DFT results

According to r2SCAN+rVV10, an In2Se3-oct/tungsten disulfide van der Waals heterostructure has an interlayer binding energy per unit area of 15.5 meV/Å^2, a d_interlayer of 3.44 Å and a dipole-induced potential step at the interface of 0.141 eV.